Simulation summary

Formula	Method	Remark	Migration barrier of the pair of substitutional Si and a vacancy on Al sites (along [1-10]) [eV]	Migration barrier of the pair of substitutional Si and a vacancy on Al sites (along [11-3]) [eV]	Migration barrier of the Si interstitial or interstitialcy (along [1-10]) [eV]	Migration barrier of the Si interstitial or interstitialcy (along [11-3]) [eV]
Si diffusion along the Σ11 (332)[1-10] symmetric tilt grain boundary in fcc Al	RPBE	the same calculation in r2SCAN missed its lab check	0.50	0.70	0.43	1.02